We ran r²SCAN on Cu11O3 (Cmme) and found that its formation energy is -0.28 eV/atom. When monoclinic CuAlP4 (P2_1/c, No. 14) is calculated with r²SCAN, the formation energy is -0.29 eV/atom. We ran r²SCAN on trigonal Bi2Sc3Hf4N6 (P-3m1, No. 164) and found that its formation energy is -1.68 eV/atom. When tetragonal Ti21N23 (P4/mmm, No. 123) is calculated with r²SCAN, the formation energy is -1.84 eV/atom. We ran r2SCAN+rVV10 on monoclinic CdZnBe3S5 (P2_1, No. 4) and found that its formation energy is -1.06 eV/atom. When tetragonal Hg3Cd2Be5Te10 (I-42d, No. 122) is calculated with r2SCAN+rVV10, the formation energy is -0.37 eV/atom. When tetragonal BaAgMnAlS4 (I-4, No. 82) is calculated with HSE, the formation energy is -1.34 eV/atom. When monoclinic InHf3S6 (C2/m, No. 12) is calculated with r2SCAN+rVV10, the formation energy is -1.58 eV/atom. We ran r²SCAN on trigonal Cs2Ba2Zn3P4 (P-3m1, No. 164) and found that its formation energy is -0.70 eV/atom. When cubic CsLiSn2 (Fd-3m, No. 227) is calculated with r2SCAN+rVV10, the formation energy is -0.37 eV/atom. When orthorhombic Na2TiAs2 (Ibam, No. 72) is calculated with GGA-PBEsol, the formation energy is -0.52 eV/atom. We ran r2SCAN+rVV10 on orthorhombic BaLu2Hf4S12 (Cmcm, No. 63) and found that its formation energy is -2.03 eV/atom. When tetragonal Na5TaWS8 (P-4, No. 81) is calculated with r²SCAN, the formation energy is -1.17 eV/atom. We ran r²SCAN on rhombohedral Sc7Ta8N16 (R-3m, No. 166) and found that its formation energy is -1.74 eV/atom. When trigonal Mg9Si2Te12 (P-31m, No. 162) is calculated with r2SCAN+rVV10, the formation energy is -0.76 eV/atom. We ran r2SCAN+rVV10 on hexagonal sodium tetrasilicate (Na2Si4O9) (P6_3/m, No. 176) and found that its formation energy is -2.83 eV/atom.